Calculated properties

Measurements on SiO2 (hexagonal) find a density of 2650 kg/m³, or 2.65 g/cm³ (298 K). Measurements on SiO2 (phase not stated) find a cohesive energy of 1857 kJ/mol (atomisation enthalpy). We ran r2SCAN+rVV10 on SiO2 in C2/m and found that its density is 1.90 g/cm³, its energy above competing phases is 46 meV/atom and its cohesive energy is 6.51 eV/atom. In experiments on BaNb2O6 (phase not stated), the density is 5.44 g/cm³. When barium metaniobate in No. 55 is calculated with r2SCAN+rVV10, the density is 5.63 g/cm³, the energy above competing phases is -51 meV/atom and the cohesive energy is 6.82 eV/atom.